transition-state theory on optB88-vdW//r²SCAN+rVV10 gives the reaction Mo(cht)(CO)2* + H2 → Mo(cht)(CO)2(H2) (which leaves the surface) on amorphous Si3N4 with 4.3 NH2 and 4.3 NH per nm², carrying the product of Mo(cht)(CO)3 → Mo(cht)(CO)2* + CO (1.16 nm² cell, gas at 10 Pa) (remark: not checked against measurements; a lower path may exist; its edge-sharing tetrahedra may be unusually reactive; one patch of a glass that a learned potential made; the slab has a lower form) a Arrhenius activation energy of the reaction from the adsorbed state (250 °C) of 1.05 eV, a log10 of the rate constant of the reaction from the adsorbed state in s⁻¹ (250 °C) of 1.8, a log10 of the reverse rate constant in s⁻¹ (250 °C) of 9.6 and a log10 of the reaction probability per collision (250 °C) of -11.1.
transition-state theory on optB88-vdW//r²SCAN+rVV10 gives the reaction O-H* + ZrCl4 → O-ZrCl3* + HCl on amorphous HfO₂ with 6.7×10¹⁴ OH/cm² (1.19 nm² supercell, gas pressure 10 Pa) (remark: r2SCAN+rVV10 missed its lab check on sticking probabilities; includes a surface proton's move; one patch of a glass that a learned potential made; with estimated vibrations) a Arrhenius activation energy of the reaction from the adsorbed state (250 °C) of 0.85 eV, a log10 of the rate constant of the reaction from the adsorbed state in s⁻¹ (250 °C) of 4.7 and a log10 of the reverse rate constant in s⁻¹ (250 °C) of 10.7.
transition-state theory on optB88-vdW//r²SCAN+rVV10 predicts that the reaction Hf(NMe2)4 → Hf(NMe2)3* + NMe2* (Hf(NMe2)4 = tetrakis(dimethylamido)hafnium) at a full inhibitor layer of 1,2,4-triazole (bound by triazole → C2H3N3*; 3.8 per nm²), less one molecule per cell, on Ru (0001), bare (1.57 nm² supercell, gas pressure 10 Pa) (remark: not checked against measurements; from a constrained structure, not a true saddle; the inhibitors move aside, over an unknown barrier; the rate leaves out the wait in a deeper state, so may be far too fast; the top may be a constrained point on the way into the layer; with estimated vibrations) has a Arrhenius activation energy of the reaction from the adsorbed state (250 °C) of 0.37 eV, a log10 of the rate constant of the reaction from the adsorbed state in s⁻¹ (250 °C) of 8.5, a log10 of the reverse rate constant in s⁻¹ (250 °C) of 7.0 and a log10 of the forward rate per site in s⁻¹, ignoring the reverse reaction (250 °C) of 3.4.
transition-state theory on HSE06-D3(BJ)//r²SCAN+rVV10 gives the reaction [C2F3O2]* + Ru(tmm)(CO)3 → [C2F3O2]Ru(tmm)(CO)2* + CO (Ru(tmm)(CO)3 = tricarbonyl(trimethylenemethane)ruthenium) at a full inhibitor layer of CF3COOH (bound by CF3COOH + OH* → C2O2F3* + H2O; 3.4 per nm²), less one molecule per cell, on amorphous SiO2 with 4.1 OH per nm² (1.45 nm² cell, gas at 10 Pa) (remark: not checked against measurements; an unconfirmed saddle; one patch of a glass that a learned potential made; the slab has a lower form; with estimated vibrations) a Arrhenius activation energy of the reaction from the adsorbed state (250 °C) of 1.76 eV, a log10 of the rate constant of the reaction from the adsorbed state in s⁻¹ (250 °C) of -5.1, a log10 of the reverse rate constant in s⁻¹ (250 °C) of 11.5 and a log10 of the reaction probability per collision (250 °C) of -18.0.